DFT results

* RhCu7 (space group P-6m2): PBEsol atomic volume 13.0 Å3/atom
* InSnBi (space group Cm): PET-OMat-S (machine-learned potential) atomic volume 33.8 Å3/atom